Relaxed structures from a DFT study of interstitial Fe inside the layer in free-standing monolayer 1T-PtSe2

They can include metastable forms and reference structures, such as a clean host or a free molecule. Learned potentials proposed many of the starting structures, and made any amorphous part.

A slab (FePt25Se50, charge -1, net moment 3 μB), relaxed in HSE06:
76
Lattice="18.4601 0 0 -9.23 15.9869 0 0 0 19" pbc="T T F"
Pt 9.01 15.86 7.945
Se 16.36 1.339 8.017
Se 9.34 13.499 8.017
Se 5.499 1.05 8.223
Se 1.901 1.097 8.152
Se 9.211 1.074 8.2
Se 12.908 1.094 8.197
Se 3.659 4.237 8.223
Se 7.362 4.25 8.22
Se 11.061 4.273 8.23
Se 5.535 7.441 8.2
Se 9.231 7.443 8.23
Se 1.83 7.454 8.234
Se 7.402 10.632 8.197
Se -0.006 10.654 8.23
Se 3.698 10.654 8.193
Se -1.86 13.845 8.234
Se 1.845 13.862 8.193
Se 5.574 13.876 8.19
Se -0.026 4.275 8.282
Se 14.757 4.305 8.262
Se -1.855 7.465 8.28
Se 12.917 7.458 8.263
Se -3.693 10.648 8.28
Se 11.107 10.628 8.262
Se -5.541 13.827 8.282
Pt 11.071 0.005 9.497
Pt 14.765 0.027 9.489
Pt 5.51 3.181 9.524
Pt 9.212 3.193 9.52
Pt 12.909 3.207 9.532
Pt 3.682 6.385 9.518
Pt 7.371 6.382 9.52
Pt 1.854 9.598 9.518
Pt 5.54 9.585 9.497
Pt 9.231 9.576 9.532
Pt 0.009 12.794 9.518
Pt 3.708 12.799 9.482
Pt 7.406 12.773 9.489
Pt -1.859 15.983 9.518
Pt 1.811 3.187 9.558
Pt -1.877 3.252 9.583
Pt -3.699 6.413 9.587
Pt -0.002 6.406 9.574
Pt 11.066 6.389 9.551
Pt -5.525 9.577 9.587
Pt -1.835 9.598 9.57
Pt -7.352 12.735 9.584
Pt -3.684 12.783 9.574
Pt -5.565 15.962 9.558
Fe 0.029 0.017 10.439
Se 3.665 2.116 10.834
Se 7.367 2.123 10.818
Se 11.061 2.123 10.814
Se 14.742 2.128 10.834
Se 5.522 5.318 10.818
Se 9.209 5.317 10.836
Se 3.697 8.529 10.813
Se 7.369 8.518 10.814
Se 1.872 11.739 10.802
Se 5.541 11.724 10.786
Se 9.214 11.703 10.834
Se 0.005 14.924 10.813
Se 3.694 14.923 10.786
Se 1.856 5.339 10.851
Se 12.907 5.326 10.863
Se -1.849 5.378 10.911
Se -3.67 8.539 10.901
Se 0.026 8.549 10.858
Se 11.065 8.515 10.863
Se -5.497 11.696 10.911
Se -1.813 11.735 10.858
Se 7.175 14.801 10.942
Se -3.678 14.925 10.851
Se -0.031 2.401 11.054
Se -7.166 14.759 11.055

A slab (FePt25Se50, charge -2, net moment 4 μB), relaxed in r2SCAN+rVV10:
76
Lattice="18.4222 0 0 -9.2111 15.9541 0 0 0 19" pbc="T T F"
Se 2.024 1.158 7.962
Se 16.391 1.162 7.951
Se 9.212 13.684 8.042
Se 5.557 1.089 8.085
Se 9.21 1.083 8.103
Se 12.864 1.089 8.082
Se 0.001 4.26 8.106
Se 3.719 4.268 8.088
Se 7.374 4.262 8.122
Se 11.046 4.262 8.121
Se 14.702 4.27 8.085
Se -1.848 7.445 8.102
Se 1.848 7.445 8.103
Se 5.546 7.441 8.108
Se 9.211 7.448 8.134
Se 12.876 7.441 8.108
Se -3.692 10.635 8.113
Se 0 10.637 8.098
Se 3.691 10.635 8.113
Se 7.383 10.611 8.115
Se 11.039 10.611 8.115
Se -5.534 13.819 8.131
Se -1.846 13.833 8.105
Se 1.845 13.833 8.104
Se 5.534 13.817 8.129
Fe -0.006 0.055 8.623
Pt 7.372 0.004 9.428
Pt 11.05 0.004 9.427
Pt -1.84 3.201 9.42
Pt 1.84 3.2 9.423
Pt 5.527 3.192 9.434
Pt 9.211 3.194 9.445
Pt 12.895 3.192 9.431
Pt 0 6.384 9.426
Pt 3.687 6.384 9.428
Pt 14.734 6.384 9.427
Pt -5.527 9.57 9.44
Pt -1.841 9.572 9.428
Pt 1.841 9.572 9.428
Pt 5.527 9.57 9.44
Pt -3.682 12.762 9.44
Pt 0 12.764 9.426
Pt 3.681 12.763 9.438
Pt -5.522 15.942 9.437
Pt 5.521 15.942 9.433
Pt 7.37 6.383 9.453
Pt 11.051 6.383 9.452
Pt 9.211 9.573 9.46
Pt -7.359 12.763 9.464
Pt 7.36 12.763 9.463
Se 3.667 2.119 10.737
Se 14.755 2.119 10.732
Se 7.364 2.119 10.763
Se 11.059 2.119 10.761
Se -1.844 5.332 10.753
Se 1.844 5.335 10.756
Se 5.514 5.317 10.765
Se 9.211 5.317 10.781
Se 12.908 5.316 10.763
Se -3.671 8.51 10.765
Se 0 8.511 10.754
Se 3.671 8.511 10.765
Se 7.358 8.515 10.779
Se 11.064 8.515 10.779
Se -5.504 11.686 10.777
Se -1.834 11.696 10.757
Se 1.834 11.696 10.757
Se 5.502 11.685 10.777
Se 9.211 11.719 10.775
Se -3.678 14.895 10.755
Se 0 14.88 10.761
Se 3.678 14.895 10.753
Se -0.001 2.374 10.935
Se -7.127 14.756 10.985
Se 7.128 14.757 10.981
Pt 9.213 15.926 11.049

A slab (FePt25Se50, charge -2, net moment 4 μB), relaxed in r2SCAN+rVV10:
76
Lattice="18.4222 0 0 -9.2111 15.9541 0 0 0 19" pbc="T T F"
Se 16.34 1.198 8.019
Se 9.209 13.549 8.017
Pt 9.183 15.936 7.953
Se 2.05 1.182 8.066
Se 5.538 1.067 8.245
Se 9.204 1.073 8.236
Se 12.869 1.073 8.228
Se 3.694 4.26 8.245
Se 7.368 4.252 8.247
Se 11.043 4.256 8.246
Se 14.735 4.257 8.25
Se -1.851 7.432 8.239
Se 1.843 7.429 8.236
Se 5.532 7.431 8.236
Se 9.209 7.433 8.245
Se 12.883 7.436 8.24
Se -3.699 10.632 8.238
Se -0.005 10.631 8.219
Se 3.691 10.627 8.222
Se 7.365 10.607 8.228
Se 11.056 10.63 8.249
Se -1.854 13.834 8.235
Se 1.839 13.835 8.223
Se 5.538 13.832 8.231
Se -0.003 4.23 8.267
Se -5.548 13.834 8.265
Pt 14.729 0.004 9.542
Pt 1.838 9.57 9.548
Pt -0.003 12.758 9.548
Pt 3.679 12.759 9.544
Pt 7.369 12.751 9.542
Pt 3.688 0.003 9.577
Pt 1.848 3.189 9.578
Pt 5.525 3.188 9.574
Pt 9.207 3.188 9.573
Pt 12.89 3.189 9.565
Pt 16.563 3.184 9.567
Pt -0.003 6.378 9.568
Pt 3.681 6.382 9.573
Pt 7.366 6.377 9.573
Pt 11.05 6.378 9.576
Pt 14.735 6.382 9.575
Pt -1.844 9.57 9.555
Pt 5.521 9.568 9.563
Pt 9.208 9.566 9.564
Pt 12.896 9.568 9.574
Pt -3.688 12.76 9.567
Pt 11.04 12.75 9.566
Pt -1.842 15.949 9.572
Pt 1.836 15.949 9.563
Fe 0.044 0.026 10.378
Se 3.686 2.126 10.893
Se 7.368 2.118 10.897
Se 11.051 2.116 10.89
Se 14.73 2.113 10.875
Se 5.52 5.32 10.897
Se 9.208 5.315 10.903
Se 12.898 5.315 10.898
Se -1.84 5.355 10.919
Se 1.834 5.351 10.913
Se -3.672 8.515 10.898
Se -0.001 8.513 10.878
Se 3.666 8.519 10.893
Se 7.36 8.511 10.89
Se 11.053 8.511 10.897
Se -5.493 11.682 10.918
Se -1.838 11.694 10.878
Se 1.839 11.696 10.868
Se 5.492 11.695 10.89
Se 9.197 11.698 10.874
Se -3.659 14.864 10.912
Se 0.001 14.867 10.893
Se 3.664 14.86 10.89
Se -0.011 2.334 11.047
Se -7.195 14.776 11.044
Se 7.241 14.815 10.963

A slab (FePt25Se50, charge -2, net moment 6 μB), relaxed in r2SCAN+rVV10:
76
Lattice="18.4222 0 0 -9.2111 15.9541 0 0 0 19" pbc="T T F"
Se 1.998 1.157 7.991
Se 16.423 1.157 7.992
Se 9.211 13.646 7.991
Se 5.543 1.091 8.097
Se 9.209 1.077 8.102
Se 12.877 1.09 8.096
Se -0.002 4.251 8.113
Se 3.711 4.261 8.097
Se 7.369 4.259 8.136
Se 11.049 4.259 8.135
Se 14.708 4.261 8.099
Se -1.839 7.449 8.105
Se 1.835 7.449 8.104
Se 5.533 7.443 8.102
Se 9.209 7.446 8.137
Se 12.885 7.443 8.106
Se -3.685 10.64 8.103
Se -0.001 10.638 8.107
Se 3.678 10.641 8.103
Se 7.378 10.612 8.097
Se 11.04 10.611 8.1
Se -5.534 13.832 8.111
Se -1.846 13.826 8.101
Se 1.841 13.823 8.101
Se 5.53 13.833 8.11
Fe 18.419 0.001 8.658
Pt 7.373 0.004 9.43
Pt 11.046 0.004 9.429
Pt -1.842 3.208 9.446
Pt 1.839 3.208 9.445
Pt 5.521 3.192 9.447
Pt 12.897 3.191 9.447
Pt -0.002 6.382 9.436
Pt 3.688 6.387 9.431
Pt 14.732 6.388 9.434
Pt -5.527 9.57 9.434
Pt -1.851 9.571 9.43
Pt 1.846 9.572 9.429
Pt 5.525 9.569 9.431
Pt 9.208 9.579 9.449
Pt -7.356 12.76 9.445
Pt -3.687 12.766 9.434
Pt -0.003 12.774 9.428
Pt 3.684 12.767 9.433
Pt 7.353 12.76 9.444
Pt -5.516 15.947 9.443
Pt 5.512 15.948 9.443
Pt 9.21 3.186 9.451
Pt 7.36 6.389 9.452
Pt 11.058 6.387 9.453
Se 1.837 11.701 10.749
Se 3.662 2.116 10.766
Se 7.365 2.125 10.772
Se 11.055 2.127 10.773
Se 14.758 2.117 10.768
Se -1.847 5.321 10.757
Se 1.845 5.323 10.755
Se 5.52 5.318 10.775
Se 9.211 5.319 10.774
Se 12.897 5.318 10.775
Se -3.685 8.512 10.768
Se -0.002 8.515 10.752
Se 3.68 8.513 10.763
Se 7.367 8.517 10.776
Se 11.054 8.516 10.775
Se -5.527 11.698 10.756
Se -1.841 11.701 10.751
Se 5.524 11.698 10.753
Se 9.21 11.728 10.768
Se -3.682 14.895 10.753
Se -0.002 14.892 10.764
Se 3.679 14.895 10.753
Pt 18.42 0 11.009
Se -0.002 2.416 10.979
Se 7.116 14.75 10.976
Se -7.121 14.75 10.975

A slab (FePt25Se50, charge -2, net moment 2 μB), relaxed in r2SCAN+rVV10:
76
Lattice="18.4222 0 0 -9.2111 15.9541 0 0 0 19" pbc="T T F"
Se 16.344 1.328 7.99
Se 9.321 13.486 7.988
Pt 9.027 15.845 7.964
Se 1.923 1.111 8.087
Se 5.518 1.068 8.198
Se 9.2 1.077 8.203
Se 12.87 1.109 8.184
Se 3.684 4.243 8.199
Se 7.355 4.246 8.215
Se -0.022 4.266 8.246
Se 11.045 4.266 8.227
Se 14.695 4.314 8.235
Se 1.838 7.44 8.217
Se 5.534 7.428 8.203
Se 9.217 7.431 8.227
Se 0.001 10.636 8.212
Se 3.702 10.635 8.183
Se 7.395 10.59 8.184
Se 11.084 10.567 8.234
Se -5.528 13.801 8.246
Se -1.848 13.825 8.217
Se 1.851 13.841 8.183
Se 5.578 13.855 8.177
Se -1.851 7.45 8.262
Se 12.892 7.442 8.264
Se -3.685 10.625 8.262
Pt 11.058 0.008 9.517
Pt 14.76 0.03 9.498
Pt 1.806 3.166 9.537
Pt 5.509 3.18 9.539
Pt 9.198 3.188 9.545
Pt 3.677 6.371 9.533
Pt 7.361 6.371 9.545
Pt 1.858 9.581 9.524
Pt 5.536 9.572 9.517
Pt 0.016 12.771 9.524
Pt 3.712 12.779 9.492
Pt 7.406 12.765 9.498
Pt -5.566 15.935 9.536
Pt -1.855 15.952 9.533
Pt -1.863 3.239 9.57
Pt 12.883 3.205 9.553
Pt -3.684 6.399 9.601
Pt 0.004 6.389 9.57
Pt 11.047 6.377 9.575
Pt -5.511 9.563 9.601
Pt -1.827 9.581 9.573
Pt 9.217 9.553 9.552
Pt -7.337 12.719 9.57
Pt -3.676 12.762 9.57
Fe 0.001 -0.001 10.462
Se 3.65 2.107 10.845
Se 1.875 11.718 10.832
Se 5.543 11.712 10.818
Se 3.704 14.898 10.818
Se 7.348 2.113 10.863
Se 11.049 2.115 10.863
Se 14.727 2.129 10.859
Se 1.848 5.314 10.871
Se 5.505 5.306 10.863
Se 9.194 5.308 10.88
Se 12.894 5.316 10.908
Se -1.831 5.355 10.929
Se -3.651 8.528 10.935
Se 0.031 8.53 10.881
Se 3.689 8.517 10.851
Se 7.357 8.51 10.863
Se 11.051 8.507 10.908
Se -5.488 11.69 10.929
Se -1.808 11.716 10.88
Se 9.208 11.687 10.859
Se -3.685 14.897 10.87
Se 0.01 14.89 10.851
Se -0.026 2.299 11.035
Se -7.231 14.779 11.036
Se 7.214 14.799 10.982

A slab (FePt25Se50, charge -1, net moment 5 μB), relaxed in HSE06:
76
Lattice="18.4601 0 0 -9.23 15.9869 0 0 0 19" pbc="T T F"
Pt 9.225 15.984 7.977
Se 2.097 1.211 8.073
Se 16.354 1.211 8.075
Se 9.225 13.556 8.074
Se 5.537 1.056 8.281
Se 9.226 1.067 8.271
Se 12.916 1.056 8.283
Se -0.004 4.249 8.292
Se 3.683 4.267 8.281
Se 7.383 4.263 8.267
Se 11.069 4.262 8.268
Se 14.768 4.266 8.282
Se -1.854 7.453 8.276
Se 1.845 7.454 8.276
Se 5.537 7.457 8.271
Se 9.225 7.454 8.268
Se 12.914 7.456 8.271
Se -3.702 10.655 8.276
Se -0.004 10.656 8.267
Se 3.694 10.656 8.277
Se 7.372 10.658 8.282
Se 11.079 10.656 8.281
Se -5.552 13.859 8.291
Se -1.853 13.858 8.276
Se 1.845 13.858 8.277
Se 5.546 13.86 8.294
Pt 3.704 0.006 9.58
Pt 14.749 0.007 9.584
Pt 1.857 3.205 9.581
Pt 5.536 3.196 9.571
Pt 9.226 3.195 9.574
Pt 12.915 3.196 9.572
Pt 16.594 3.204 9.582
Pt -0.004 6.394 9.582
Pt 3.688 6.396 9.583
Pt 7.38 6.392 9.574
Pt 11.071 6.392 9.574
Pt 14.763 6.396 9.584
Pt -1.849 9.59 9.574
Pt 1.841 9.591 9.574
Pt 5.531 9.588 9.584
Pt 9.226 9.587 9.572
Pt 12.92 9.587 9.583
Pt -3.695 12.786 9.582
Pt -0.004 12.786 9.574
Pt 3.687 12.787 9.583
Pt 7.38 12.77 9.584
Pt 11.072 12.769 9.581
Pt -1.847 15.983 9.583
Pt 1.839 15.983 9.585
Fe 9.225 15.985 10.317
Se 3.697 2.134 10.875
Se 7.381 2.131 10.877
Se 11.07 2.131 10.878
Se 14.755 2.135 10.878
Se 5.536 5.327 10.877
Se 9.225 5.326 10.878
Se 12.915 5.327 10.877
Se -1.845 5.356 10.904
Se 1.837 5.356 10.904
Se -3.687 8.53 10.888
Se -0.004 8.53 10.876
Se 3.678 8.53 10.889
Se 7.38 8.521 10.878
Se 11.071 8.521 10.877
Se -5.515 11.711 10.903
Se -1.846 11.718 10.876
Se 1.837 11.719 10.877
Se 5.507 11.711 10.905
Se 9.227 11.71 10.877
Se -3.673 14.9 10.903
Se -0.004 14.907 10.889
Se 3.666 14.901 10.905
Se -0.003 2.323 11.02
Se -7.221 14.823 11.018
Se 7.215 14.823 11.023

A slab (FePt25Se50, charge -2, net moment 4 μB), relaxed in HSE06:
76
Lattice="18.4601 0 0 -9.23 15.9869 0 0 0 19" pbc="T T F"
Pt 9.203 15.972 7.938
Se 2.052 1.185 8.116
Se 16.379 1.201 8.08
Se 9.23 13.585 8.08
Se -0.005 10.655 8.236
Se 3.7 10.652 8.247
Se 1.844 13.865 8.248
Se 5.539 1.068 8.276
Se 9.223 1.08 8.256
Se 12.906 1.071 8.261
Se -0.002 4.239 8.304
Se 3.694 4.262 8.276
Se 7.384 4.263 8.273
Se 11.066 4.266 8.271
Se 14.766 4.261 8.275
Se -1.856 7.447 8.257
Se 1.848 7.446 8.257
Se 5.547 7.448 8.256
Se 9.228 7.451 8.271
Se 12.906 7.451 8.258
Se 7.381 10.642 8.261
Se -3.708 10.656 8.257
Se 11.073 10.657 8.275
Se -5.56 13.866 8.303
Se -1.857 13.864 8.257
Se 5.553 13.864 8.275
Pt -1.848 9.591 9.549
Pt 1.841 9.591 9.545
Pt -0.003 12.786 9.546
Pt 3.703 0.002 9.596
Pt 14.75 0.004 9.567
Pt 1.853 3.206 9.597
Pt 5.535 3.195 9.579
Pt 9.226 3.196 9.576
Pt 12.918 3.195 9.571
Pt 16.599 3.2 9.59
Pt -0.004 6.396 9.57
Pt 3.689 6.398 9.572
Pt 7.381 6.392 9.576
Pt 11.072 6.392 9.577
Pt 14.764 6.396 9.571
Pt 5.531 9.586 9.564
Pt 9.226 9.59 9.57
Pt 12.921 9.588 9.571
Pt -3.693 12.786 9.57
Pt 3.686 12.786 9.553
Pt 7.379 12.772 9.567
Pt 11.071 12.775 9.588
Pt -1.845 15.983 9.572
Pt 1.837 15.983 9.565
Fe 0.031 0.02 10.405
Se 1.837 11.718 10.846
Se 3.695 2.133 10.883
Se 7.384 2.123 10.877
Se 11.072 2.122 10.872
Se 14.757 2.124 10.87
Se 5.53 5.333 10.877
Se 9.227 5.327 10.886
Se 12.924 5.33 10.876
Se -1.847 5.374 10.898
Se 1.84 5.377 10.899
Se -3.68 8.534 10.871
Se -0.003 8.538 10.853
Se 3.672 8.537 10.869
Se 7.373 8.528 10.871
Se 11.078 8.527 10.876
Se -5.5 11.701 10.897
Se -1.838 11.716 10.853
Se 5.495 11.708 10.879
Se 9.218 11.718 10.868
Se -3.653 14.892 10.899
Se -0.001 14.898 10.87
Se 3.656 14.892 10.88
Se 7.192 14.81 10.996
Se -0.003 2.39 11.062
Se -7.163 14.79 11.059

A slab (FePt25Se50, charge +2, net moment 4 μB), relaxed in rev-vdW-DF2:
76
Lattice="18.5935 0 0 -9.2967 16.1024 0 0 0 19" pbc="T T F"
Se 2.198 1.14 7.942
Se 16.397 1.138 7.944
Se 9.295 13.836 8.016
Pt 0 0.161 8.055
Se 5.596 1.046 8.239
Se 12.999 1.046 8.243
Se -0.001 4.247 8.169
Se 3.714 4.267 8.177
Se 7.441 4.287 8.185
Se 11.154 4.287 8.187
Se 14.879 4.266 8.18
Se -1.849 7.511 8.194
Se 1.848 7.512 8.195
Se 5.571 7.53 8.178
Se 9.297 7.542 8.168
Se 13.023 7.529 8.177
Se 0 10.739 8.247
Se -3.705 10.759 8.226
Se 3.705 10.76 8.229
Se 7.438 10.796 8.187
Se 11.154 10.796 8.185
Se -5.563 13.981 8.234
Se 5.562 13.981 8.239
Se 9.298 1.048 8.252
Se -1.855 13.946 8.278
Se 1.856 13.947 8.28
Pt 1.866 3.167 9.498
Pt 5.583 3.22 9.521
Pt 9.297 3.224 9.532
Pt 13.01 3.22 9.524
Pt 16.727 3.168 9.502
Pt 0 6.404 9.51
Pt 3.719 6.429 9.501
Pt 14.874 6.429 9.502
Pt 7.44 6.452 9.495
Pt 11.153 6.452 9.496
Pt -1.861 9.647 9.548
Pt 1.861 9.647 9.549
Pt -5.586 9.677 9.514
Pt 5.586 9.677 9.516
Pt 9.297 9.693 9.498
Pt -7.456 12.937 9.531
Pt 7.455 12.936 9.534
Pt 3.736 0.008 9.584
Pt 14.86 0.008 9.589
Pt -3.724 12.884 9.589
Pt 0 12.869 9.601
Pt 3.724 12.884 9.593
Pt -1.856 16.096 9.595
Pt 1.856 16.096 9.597
Fe -0.001 0.044 10.504
Se -1.871 5.324 10.819
Se 1.871 5.322 10.818
Se 5.588 5.372 10.827
Se 9.297 5.387 10.828
Se 13.005 5.373 10.828
Se -3.741 8.567 10.84
Se 3.74 8.566 10.841
Se 7.453 8.598 10.821
Se 11.141 8.598 10.82
Se 3.729 2.165 10.881
Se 7.437 2.173 10.877
Se 11.156 2.173 10.879
Se 14.865 2.166 10.885
Se 0 8.542 10.859
Se -5.618 11.809 10.865
Se -1.872 11.781 10.906
Se 1.871 11.78 10.908
Se 5.617 11.808 10.869
Se 9.297 11.834 10.854
Se -3.721 15.025 10.936
Se 0 15.022 10.934
Se 3.72 15.025 10.939
Se 0.001 2.35 11.043
Se -7.288 14.954 11.054
Se 7.288 14.952 11.058

A slab (FePt25Se50, charge +1, net moment 5 μB), relaxed in rev-vdW-DF2:
76
Lattice="18.5935 0 0 -9.2967 16.1024 0 0 0 19" pbc="T T F"
Se 1.895 1.094 8.043
Se 16.518 1.397 7.963
Se 9.468 13.609 7.965
Pt 9.068 15.972 8.099
Se 5.512 1.035 8.166
Se 9.284 1.065 8.159
Se 13.044 1.097 8.169
Se -0.048 4.32 8.232
Se 3.653 4.256 8.166
Se 7.405 4.275 8.158
Se 11.15 4.302 8.185
Se 14.869 4.358 8.245
Se 1.833 7.52 8.209
Se 5.564 7.508 8.159
Se 9.301 7.505 8.184
Se 0.001 10.736 8.233
Se 3.726 10.749 8.172
Se 7.472 10.749 8.169
Se 11.208 10.698 8.244
Se -5.579 13.9 8.232
Se -1.868 13.93 8.209
Se 1.875 13.955 8.172
Se 5.632 13.986 8.16
Se -1.863 7.533 8.282
Se 13.029 7.522 8.256
Se -3.704 10.723 8.282
Pt 11.168 0.012 9.481
Pt 14.919 0.043 9.489
Pt 1.798 3.175 9.505
Pt 5.534 3.195 9.478
Pt 9.274 3.214 9.487
Pt 13.003 3.236 9.52
Pt 3.704 6.422 9.492
Pt 7.421 6.425 9.487
Pt 11.145 6.435 9.536
Pt 9.304 9.643 9.519
Pt 1.881 9.673 9.529
Pt 5.595 9.666 9.481
Pt 0.021 12.895 9.529
Pt 3.757 12.904 9.486
Pt 7.497 12.899 9.489
Pt -5.648 16.071 9.505
Pt -1.883 16.099 9.493
Pt -1.899 3.288 9.588
Pt -3.722 6.466 9.608
Pt 0.001 6.454 9.581
Pt -5.559 9.646 9.607
Pt -1.838 9.674 9.602
Pt -7.399 12.814 9.588
Pt -3.707 12.876 9.581
Fe 9.266 16.086 10.519
Se 3.67 2.119 10.815
Se 7.405 2.147 10.802
Se 11.137 2.15 10.816
Se 1.875 5.333 10.844
Se 5.562 5.339 10.802
Se 9.267 5.35 10.825
Se 3.751 8.579 10.817
Se 7.43 8.57 10.815
Se 1.909 11.837 10.835
Se 5.623 11.82 10.798
Se -3.741 15.06 10.844
Se 0.008 15.062 10.817
Se 3.751 15.062 10.798
Se 14.846 2.159 10.868
Se -1.853 5.405 10.949
Se 12.986 5.36 10.884
Se -3.696 8.601 10.949
Se 0.046 8.603 10.899
Se 11.135 8.567 10.883
Se -5.542 11.795 10.949
Se -1.823 11.84 10.899
Se 9.293 11.778 10.868
Se -0.042 2.329 11.037
Se -7.301 14.902 11.037
Se 7.254 14.923 11.025

A slab (FePt25Se50, net moment 6 μB), relaxed in rev-vdW-DF2:
76
Lattice="18.5935 0 0 -9.2967 16.1024 0 0 0 19" pbc="T T F"
Se 16.464 1.33 7.978
Se 9.384 13.595 7.979
Pt 9.104 15.991 8.048
Se 1.962 1.132 8.086
Se 5.545 1.052 8.217
Se 9.288 1.071 8.206
Se 13.019 1.086 8.207
Se -0.023 4.308 8.25
Se 3.684 4.277 8.217
Se 7.419 4.283 8.207
Se 11.148 4.301 8.216
Se 14.869 4.34 8.249
Se 1.847 7.515 8.237
Se 5.571 7.508 8.206
Se 9.299 7.504 8.216
Se 0 10.735 8.244
Se 3.725 10.74 8.211
Se 7.45 10.732 8.207
Se 11.192 10.708 8.25
Se -1.865 13.944 8.237
Se 1.867 13.958 8.211
Se 5.615 13.977 8.204
Se -1.862 7.523 8.276
Se 13.023 7.519 8.259
Se -3.713 10.728 8.276
Se -5.577 13.928 8.251
Pt 11.159 0.006 9.532
Pt 14.885 0.031 9.522
Pt 1.832 3.202 9.547
Pt 5.556 3.207 9.532
Pt 9.284 3.217 9.534
Pt 13.005 3.231 9.543
Pt 3.711 6.433 9.542
Pt 7.428 6.431 9.534
Pt 9.301 9.647 9.543
Pt 5.585 9.662 9.532
Pt 3.739 12.894 9.529
Pt 7.47 12.875 9.522
Pt -5.607 16.088 9.548
Pt -1.87 16.1 9.542
Pt 16.706 3.262 9.575
Pt 0.001 6.448 9.587
Pt 11.15 6.438 9.559
Pt -3.72 6.457 9.604
Pt -5.565 9.652 9.604
Pt -1.847 9.668 9.596
Pt 1.871 9.669 9.554
Pt 11.178 12.837 9.576
Pt -3.712 12.879 9.588
Pt 0.012 12.888 9.554
Fe 9.268 16.086 10.433
Se 3.694 2.133 10.861
Se 7.422 2.147 10.856
Se 11.146 2.149 10.858
Se 14.856 2.157 10.875
Se -1.853 5.395 10.942
Se 1.865 5.361 10.889
Se 5.57 5.354 10.856
Se 9.281 5.358 10.867
Se 12.999 5.362 10.896
Se -3.701 8.598 10.941
Se 0.025 8.6 10.906
Se 3.732 8.588 10.866
Se 7.434 8.578 10.858
Se 11.144 8.576 10.896
Se -5.551 11.8 10.943
Se -1.836 11.824 10.907
Se 1.887 11.824 10.868
Se 5.592 11.814 10.854
Se 9.296 11.787 10.876
Se -3.721 15.037 10.889
Se 0.007 15.04 10.866
Se 3.73 15.038 10.854
Se -0.027 2.319 11.02
Se -7.302 14.92 11.022
Se 7.267 14.931 11.017

A slab (FePt25Se50, charge -1, net moment 5 μB), relaxed in rev-vdW-DF2:
76
Lattice="18.5935 0 0 -9.2967 16.1024 0 0 0 19" pbc="T T F"
Se 2.019 1.166 8.002
Se 16.573 1.166 8.003
Se 9.296 13.769 8.002
Se 5.591 1.09 8.109
Se 9.297 1.085 8.118
Se 13.002 1.09 8.11
Se 0 4.296 8.14
Se 3.739 4.298 8.11
Se 7.439 4.295 8.13
Se 11.156 4.296 8.131
Se 14.855 4.298 8.113
Se -1.859 7.514 8.134
Se 1.858 7.514 8.133
Se 5.587 7.509 8.118
Se 9.298 7.513 8.131
Se 13.007 7.509 8.121
Se -3.718 10.735 8.133
Se -0.001 10.734 8.129
Se 3.718 10.735 8.131
Se 7.444 10.714 8.11
Se 11.15 10.715 8.112
Se -5.576 13.954 8.137
Se -1.86 13.955 8.131
Se 1.859 13.955 8.13
Se 5.576 13.954 8.136
Fe 0 -0.001 8.588
Pt 7.44 0.002 9.447
Pt 11.153 0.002 9.447
Pt 3.721 6.442 9.449
Pt 5.577 9.658 9.448
Pt -1.855 3.229 9.463
Pt 1.856 3.23 9.461
Pt 5.578 3.221 9.45
Pt 9.297 3.222 9.455
Pt 13.015 3.221 9.453
Pt -3.721 6.442 9.452
Pt 0 6.441 9.464
Pt 7.439 6.44 9.455
Pt 11.155 6.44 9.457
Pt -5.578 9.658 9.451
Pt -1.859 9.662 9.458
Pt 1.859 9.661 9.456
Pt 9.297 9.662 9.452
Pt -7.427 12.881 9.461
Pt -3.718 12.882 9.461
Pt 0 12.882 9.455
Pt 3.718 12.881 9.459
Pt 7.426 12.88 9.46
Pt -5.572 16.095 9.459
Pt 5.571 16.094 9.46
Se 3.71 2.142 10.77
Se 7.435 2.142 10.777
Se 11.158 2.142 10.778
Se 14.884 2.14 10.772
Se -1.866 5.369 10.783
Se 1.867 5.369 10.781
Se 5.573 5.367 10.777
Se 9.296 5.367 10.785
Se 13.021 5.367 10.78
Se -3.715 8.59 10.787
Se 0.001 8.592 10.787
Se 3.715 8.59 10.784
Se 7.434 8.593 10.778
Se 11.158 8.593 10.779
Se -5.58 11.802 10.781
Se -1.856 11.808 10.785
Se 1.856 11.807 10.784
Se 5.578 11.801 10.778
Se 9.296 11.82 10.771
Se -3.713 15.034 10.779
Se 0 15.025 10.783
Se 3.712 15.033 10.778
Se 0.001 2.437 10.998
Se -7.186 14.884 10.995
Se 7.182 14.882 10.996
Pt 9.293 16.101 10.953
